Calculated properties

RPBE + transition-state theory with a kT/h prefactor gives an O vacancy near the interface of nitrided SiO2 on Si(001) (1.1 Å into the Si from interface 1, total charge 0, reaction: Si-Si + H2 → Si-H + H-Si) (remark: one path at one site in one model; not checked against measurements) a log10 of the zero-point-corrected forward rate per second (at 125 °C) of -8.8, a log10 of the zero-point-corrected forward rate per second (at 400 °C) of 0.3, a log10 of the zero-point-corrected reverse rate per second (at 125 °C) of -3.7 and a log10 of the zero-point-corrected reverse rate per second (at 400 °C) of 3.3.